Simulation summary

When an isolated neutral P–Sc atom pair (lowest electronic state found, the interaction energy over the bare nuclei's repulsion) is calculated with scalar-relativistic r2SCAN (remark: not checked against measurements), the V(r)/[Z₁Z₂e²/(4πε₀r)] at a separation of 1.6 Å is 0.00116, the V(r)/[Z₁Z₂e²/(4πε₀r)] at a separation of 1.8 Å is -0.000431 and the V(r)/[Z₁Z₂e²/(4πε₀r)] at a separation of 2 Å is -0.00125.
We ran rev-vdW-DF2//r2SCAN+rVV10 on the reaction O-H* + SiH(NMe2)3 → O-SiH(NMe2)2* + HNMe2 (SiH(NMe2)3 = tris(dimethylamino)silane) at a full inhibitor layer of (dimethylamino)trimethylsilane (bound by SiMe3(NMe2) + H* → SiC3H9* + C2H7N; 2.8 per nm²) on amorphous SiO2 film surface with an areal OH density of 4.1/nm² (1.45 nm² cell) (remark: not checked against measurements; one patch of a glass that a learned potential made; the slab has a lower form) and found that its ΔE_rxn (separated reactants → separated products) is 0.50 eV.
When bis(ethylcyclopentadienyl)ruthenium adsorbed on a full inhibitor layer of butanethiol (bound by BuSH + OH* → C4H9S* + H2O; 3.1 per nm²), less one molecule per cell, on amorphous Ta2O5 film surface with an areal OH density of 4.7/nm² (1.27 nm² cell) is calculated with transition-state theory on HSE06-D3(BJ)//r2SCAN+rVV10 (remark: not checked against measurements; one patch of a glass that a learned potential made; the slab has a lower form; with estimated vibrations), the Arrhenius activation energy for molecular desorption (250 °C) is 1.46 eV, the lg(k_des/s⁻¹), molecular desorption, T = 150 °C is 0.8, the lg(k_des/s⁻¹), molecular desorption, T = 250 °C is 4.2 and the lg(k_des/s⁻¹), molecular desorption, T = 350 °C is 6.4.
We ran r2SCAN with semicore states on an In atom (bonded to 5 O at 2.08 to 2.31 Å) in amorphous InGaZnO4 (defect-free, quenched sample 1) (remark: such values missed their lab check, which had only other elements; a learned potential made the glass) and found that its nuclear quadrupole interaction constant C_Q(¹¹⁵In) is -280 MHz.
We ran r2SCAN meta-GGA on an ordered alloy with tin at a site fraction x = 1/8 on the aluminum sublattice of AlN (#186) (wurtzite structure, neutral Al7SnN8 cell of symmetry P3m1, in shear on (10-10) along [-12-10], other stresses relaxed) (remark: run without spin, though a magnetic state lies lower at the highest stress) and found that its elastic strain energy per atom at a shear strain of 1.4% is 0.0 meV per atom, its elastic strain energy per atom at a shear strain of 2.4% is 0.9 meV per atom, its elastic strain energy per atom at a shear strain of 3.5% is 2.5 meV per atom, its elastic strain energy per atom at a shear strain of 7% is 13.7 meV per atom, its elastic strain energy per atom at a shear strain of 10.5% is 33.6 meV per atom and its elastic strain energy per atom at a shear strain of 14% is 61.6 meV per atom.
We ran LAK on one H atom replacing O in the W(001)/o-Hf0.5Zr0.5O2/W(001) structure (1.9 Å from the electrode's outer plane at interface 1, at a site bonded to 2 Hf + 1 W, 7.5×10¹³ per cm²) (remark: one site in one model) and found that its Bader electron transfer from the defect to the electrode is 0.31 and its Q_Bader(H) is -0.70 e.
We ran r2SCAN meta-GGA on β-Ga2O3 (C2/m) with substitutional Ta_Ga at a concentration of 1.6×10²¹ cm⁻³ (4.17% of Ga sites) (periodic array of neutral dopants, site beside 6 O, at the undoped r2SCAN lattice, no spin-orbit coupling) (remark: not checked against measurements) and found that its Fermi energy referenced to the CBM (RBA, dopant-free host, same electron density) is 1.358 eV and its DOS at the Fermi level in the rigid-band approximation (undoped host, same electron density) is 2.3e+21 per eV per cm³.
We ran ωB97M-V//ωB97X-D3(BJ) on formation of the Br⁺ fragment ion from gaseous CrBr3⁺ by neutral loss of CrBr2 (remark: not checked against measurements; unsure, as CCSD(T) disagrees; a ground state's spin is unsure; spin-contaminated) and found that its dissociation energy D_0 is 3.75 eV.
When a surface O atom (bonded to 3 Hf; 1.8 Å below the surface's top heavy atom; one of 4 alike) of HfO2(001) (monoclinic, aminated, 3.8 bridging NH2 + 3.8 bridging OH per nm²) is calculated with r2SCAN ΔSCF on r2SCAN+rVV10 geometries (remark: its lab check passed, but had no case like this; the surface is metastable, as it has a lower form), the O 1s BE (vs. E_vac, one-point calibration to experiment) is 534.58 eV, the O 1s binding energy shift relative to the substrate peak is -0.13 eV, the initial-state contribution to the substrate-referenced oxygen 1s binding-energy shift is -0.24 eV and the O 1s core-level shift from the substrate line (final-state part only) is 0.11 eV.
We ran RPA on r2SCAN's orbitals on an added Li atom in borophosphosilicate glass, 3 B + 2 P per 14 Si (charge +1, mean over cells) (remark: not checked against measurements; the glass is a bond-switching model; from 1 of 2 cells) and found that its ΔEm relative to r2SCAN for migration 10 Å from the lowest site is 0.01 eV.
We ran transition-state theory on rev-vdW-DF2//r2SCAN+rVV10 (no better than guessing on published processes) on the initial uptake of Mo(C6H6)2 after the inhibitor bis(dimethylamino)dimethylsilane (100 Pa; a full layer wherever it stays) on clean Mo(110) vs. amorphous SiO2 with 4.1 OH/nm² (precursor at 10 Pa) (remark: this method missed its lab check on sticking probabilities; first steps on ideal surfaces, not a film's selectivity; one patch of a glass that a learned potential made; the slab has a lower form; this approach missed its lab check on selectivity; uptake on Mo(110) may be too high; uptake on SiO2 is rough) and found that its log10 uptake rate on Mo(110) minus log10 uptake rate on SiO2 at 150 °C is 5.2 and its log10 uptake rate on Mo(110) minus log10 uptake rate on SiO2 at 250 °C is 3.4.
We ran transition-state theory on optB88-vdW//r2SCAN+rVV10 on bis(ethylcyclopentadienyl)ruthenium adsorbed on a full inhibitor layer of N,N-dimethylaniline (bound by PhNMe2 → C8H10N* + ½ H2; 2.2 per nm²) on pristine TiN(100) (1.78 nm² cell, gas at 10 Pa) (remark: not checked against measurements; its electronic state is in doubt; with estimated vibrations) and found that its log10(equilibrium coverage) of the molecularly adsorbed species at 250 °C, as a fraction of sites and with reactions neglected is -5.6.
We ran scalar-relativistic r2SCAN on an isolated pair of neutral P and Mn atoms (lowest electronic state found, classical scattering by the repulsive part of the potential, by centre-of-mass energy) (remark: not checked against measurements) and found that its momentum transfer cross-section σmt at a collision energy of 100 eV is 2.98 Å², its momentum transfer cross-section σmt at a collision energy of 300 eV is 1.80 Å², its momentum transfer cross-section σmt at a collision energy of 1000 eV is 0.869 Å² and its momentum transfer cross-section σmt at a collision energy of 3000 eV is 0.395 Å².
We ran r2SCAN meta-GGA on substitutional W on the Sn site (W_{Sn}) in rutile O2Sn (remark: this charge state isn't settled) and found that its nearest-neighbour distance dNN of W (neighbour: O), charge +1 is 1.96 Å and its W displacement from the ideal lattice site, charge state +1 is 0.00 Å.
We ran r2SCAN+rVV10//rev-vdW-DF2 on the reaction cyclo[CH2CHCHCHCHCHCHCH]* + O* → cyclo[CHCHCHCHCHCHCHCH]* + OH* on Cu(111) (remark: not checked against measurements) and found that its reaction energy with each species adsorbed separately is -0.80 eV.
When a free-standing (110) film of 8 cation layers cut from monoclinic (P21/c) Hf0.5Zr0.5O2 (Hf and Zr in alternate planes, at -1.5% biaxial strain, bare) is calculated with r2SCAN+rVV10 (remark: this method missed its lab check), the (d_7,8 − d_bulk)/d_bulk for cation planes numbered from the face with higher E_vac is -15.2 %.